Computed values

rhombohedral CaBi3O6 (R-3) by r²SCAN+rVV10, for the best-conducting or the mean polarisation -> ħω_p of the lowest plasmon (most conductive polarisation or polarisation average) 1.72 eV
orthorhombic Sc4PtGa3 (Pmm2) by r²SCAN, for the best-conducting or the mean polarisation (remark: above a zero of ε1 at 2.88 eV that is too damped to count) -> ħω_p of the lowest plasmon (most conductive polarisation or polarisation average) 13.94 eV